Simulation summary

Q: What does DFT (LDA) give for neutral Sn on the Ti site (SnTi) in O6 Pb2 Sn1 Ti1 in P4mm, tetragonal (40-atom host supercell, chemical potentials taken from the elemental phases) (remark: doubtful: it includes the strain energy of another functional's geometry)?
A: The E_form is 5.25 eV.

Q: What does PBE+D4 give for a neutral Se vacancy (site 1 of 5) in In3Ga5Te3Se5 in P3m1 (48-atom cell, from the pure elements) (remark: doubtful: it includes the strain energy of another functional's geometry)?
A: The E_form is 3.26 eV.

Q: What does DFT (LDA) give for In substituting for Si (site 1 of 2) in SnGe2Si3N8 in C2 (1 in 6) (remark: doubtful: it includes the strain energy of another functional's geometry)?
A: The energy of substitution is 4.72 eV.

Task: estimate the PET-OMAD-S (machine-learned potential) result for the (1 1 0) Au1 Cu2 Sn3 surface in C2/m, monoclinic (film thickness 12.4 Å).
Answer: surface formation energy 0.86 J/m²

Task: estimate the SevenNet-0+D3(BJ) (machine-learned potential) result for LaBiO2I2 in P4mm.
Answer: incompressibility 32 GPa

Q: What does DFT (PBE) give for a neutral missing Ge atom (VGe) in zinc-blende SiGe in F-43m, cubic (32-atom supercell) (remark: doubtful: the moment doesn't fit the electron count, so bands are partly filled on this k-mesh)?
A: The total magnetic moment per cell is 0.665 Bohr magnetons and the max. atomic spin moment m_s is 0.039 Bohr magnetons.

Q: What does DFT (r2SCAN) give for Zn3SSe2 in R3?
A: The density ρ is 4.937 g cm⁻³, the mean NN distance is 2.383 Å, the cell parameter a is 6.814 Å, the lattice parameter c is 19.38 Å and the average distance from Zn to its 4 nearest neighbors is 2.415 Å.

Task: estimate the PET-OMat-S+D3(BJ) (machine-learned potential) result for Al1 Ga1 In1 N3 in Cm, monoclinic.
Answer: G_VRH 86.78 GPa, E_Hill 221.0 GPa, highest Γ-point phonon frequency of the simulation cell 721.9 cm-1, mixing enthalpy with respect to Cm InGa₂N₃ and Cm InAl₂N₃ -1.916 meV per atom, ν_H 0.273 and H_V (empirical estimate) 13.10 GPa

Q: What does DFT (PBE) give for Mg substituting for Ti (MgTi) in Ba2 Nb1 O6 Ti1 in P4/mmm, tetragonal (sublattice concentration 1/4)?
A: The electronic DOS in a window of about ±0.4 eV centered on the Fermi energy is 0.129 states/eV per atom.

Task: estimate the DFT (PBEsol) result for the (0 1 0) Ge1 O4 Sn1 surface in P2₁2₁2, orthorhombic (film thickness 10.2 Å).
Answer: E_vac − E_VBM 7.48 eV

Q: What does DFT (PBEsol) give for the (10-10) Au1 Cu3 Sn4 surface in P-3m1, trigonal (film thickness 3.7 Å)?
A: The electronic DOS in a window of about ±0.2 eV centered on the Fermi energy is 0.520 states/eV per atom.

Measurements on Au (Fm-3m) find a mean surface energy of 1.35 J/m².
Task: estimate the rSCAN result for the (0001) hcp gold surface in P6₃/mmc, hexagonal (film thickness 12.0 Å) (remark: doubtful: it includes the strain energy of another functional's geometry).
Answer: surface formation energy 0.77 J/m²

Q: What does DFT (r2SCAN) give for the (110) surface of LiNi2Sn in Fm-3m (10.6 Å film)?
A: The vacuum work function is 4.13 eV.

Q: What does MACE-MPA-0+D3(BJ) (machine-learned potential) give for S1 Sb2 Se1 Te1 in R3m, rhombohedral?
A: The incompressibility is 44 GPa.

Experimentally, undoped SiO2 (amorphous, fused silica) has a band gap of 8.9 eV.
Q: What does PBE0@PBE give for Ge substituting for Si in alpha-cristobalite SiO2 in P41212 (1 in 8)?
A: The calculated maximum bandgap in the neighbourhood of the Fermi energy is 7.665 eV and the calculated HOMO-LUMO energy gap ΔE_HL is 7.665 eV.

Q: What does RPBE give for the (11-20) rhombohedral germanium telluride surface (film thickness 4.2 Å)?
A: The surface formation energy is 0.13 J/m².

Task: estimate the DFT (r2SCAN) result for the (0 0 1) face-centered cubic aluminum surface (film thickness 10.0 Å).
Answer: electronic DOS in a window of about ±0.2 eV centered on the Fermi energy 0.443 states/eV per atom

Task: estimate the DFT (r2SCAN) result for a neutral missing Si atom (VSi) (site 8 of 9) in C1 Si9 in R3m, rhombohedral (40-atom host supercell, C-rich regime).
Answer: E_form 3.41 eV

When HfN (Fm-3m) is measured, the work function is 3.7 eV.
Task: estimate the DFT (PBE) result for the (0 0 1) rock-salt hafnium nitride surface in Fm-3m, cubic (film thickness 13.6 Å).
Answer: vacuum work function 2.31 eV

Q: What does rev-vdW-DF2 give for the (001) surface of FePtSi2 in P21 (4.7 Å film) (remark: doubtful: the gap is so narrow that the bands may be crossed or inverted)?
A: The calculated bandgap energy is 0.03 eV.

Task: estimate the DFT (r2SCAN) result for LaYAl6 in P-6m2.
Answer: calculated bandgap energy 0.00 eV

Task: estimate the DFT (PBEsol) result for the (100) surface of FeB-type HfSi in Pnma (3.4 Å film).
Answer: vacuum work function 3.26 eV

Task: estimate the DFT (r2SCAN) result for B2 Fe1 Pd1 in Pmn2₁, orthorhombic.
Answer: cell volume per atom 8.9 Å^3/atom

Task: estimate the DFT (LDA) result for the (0 0 1) niobium monohydride surface in I4/mmm, tetragonal (film thickness 11.8 Å) (remark: doubtful: it includes the strain energy of another functional's geometry).
Answer: surface formation energy 2.95 J/m²

Q: What does DFT (PBE) give for CrMoCN in P3m1 (remark: doubtful; without LO-TO splitting)?
A: The ω_max(Γ) is 688 cm-1.

Task: estimate the DFT (LDA) result for a (110) film of silver gallium sulfide (thickness ≈ 8 Å, indices referred to the ordered cell).
Answer: EA 4.66 eV

Q: What does DFT (PBEsol) give for the (1 1 0) Fe2 Ni1 Pt1 surface in Pmmm, orthorhombic (film thickness 4.2 Å)?
A: The surface formation energy is 2.21 J/m².

Task: estimate the DFT (PBEsol) result for a neutral missing Al atom (VAl) (site 4 of 5) in Al7 Cu1 in P2/m, monoclinic (32-atom host supercell, Al-rich regime).
Answer: E_form 0.68 eV

Q: What does PBE+D3(BJ) give for the (11-20) Al1 Ga2 N1 P2 surface in P3m1, trigonal (film thickness 7.3 Å)?
A: The E_vac − E_VBM is 5.54 eV.

Q: What does DFT (PBE) give for Sn substituting for Bi (SnBi) in rhombohedral bismuth ferrite in R3c, rhombohedral (sublattice concentration 1/6) (remark: doubtful)?
A: The total magnetic moment per cell is 0.016 Bohr magnetons and the max. atomic spin moment m_s is 3.514 Bohr magnetons.

Q: What does DFT (PBEsol) give for the (1 0 0) Al1 Ga1 O3 surface in Pmn2₁, orthorhombic (film thickness 7.7 Å) (remark: doubtful: the cells may differ in a second way, such as a distortion that only some of them made, so their differences needn't come from the stated change)?
A: The surface formation energy is 1.19 J/m².

Task: estimate the DFT (PBEsol) result for O4 Si1 Sn1 in Pmmm, orthorhombic.
Answer: incompressibility 228 GPa